First-principles data

Formula, Symmetry, Method, Result
CoRh₂Pt₈ intermetallic, C2/m, r2SCAN, site moments (Co) 2.33 μB; site moments (Rh) 0.82 μB
BaEu₂V₂O₈ (barium europium vanadium oxide), R3̄m, r2SCAN, site moments (Eu) 6.65 μB; site moments (V) 0.11 μB